First-principles data

With r2SCAN shifted to the HSE06 gap, we obtain for Cs2Ca2Be3F12 in P213 a direct absorption edge (α = 10 μm⁻¹) of 10.46 eV, an α_dir(589 nm) of 0.00 per μm and an ideal solar cell efficiency for a 0.5 μm thick absorber with direct absorption only of 0.0 %.